DFT results

zinc-blende InP [F-43m], tantalum interstitial (Ta(i)) by DD-RSH-CAM → d_min(Ta–P), q = +2 2.37 angstrom, d_min(Ta–P), q = +1 2.35 angstrom
B3 AlP, tantalum-on-aluminum substitution (Ta(Al)) by DD-RSH-CAM → d_min(Ta–P), q = +2 2.41 angstrom, magnitude of the Ta displacement from its lattice site for defect charge +2 0.07 angstrom, d_min(Ta–P), q = +1 2.41 angstrom, magnitude of the Ta displacement from its lattice site for defect charge +1 0.07 angstrom, d_min(Ta–P), q = 0 2.43 angstrom, magnitude of the Ta displacement from its lattice site for defect charge 0 0.01 angstrom
c-BP, tantalum-on-boron substitution (Ta(B)) by DD-RSH-CAM → d_min(Ta–P), q = +2 2.26 angstrom, magnitude of the Ta displacement from its lattice site for defect charge +2 0.87 angstrom, d_min(Ta–P), q = +1 2.25 angstrom, magnitude of the Ta displacement from its lattice site for defect charge +1 1.02 angstrom